First-principles data

gas-phase dissociation MoCpH⁻ → MoCp + H⁻; ωB97M-V//ωB97X-D3(BJ) (remark: not checked against measurements); 0 K dissociation energy: 3.20 eV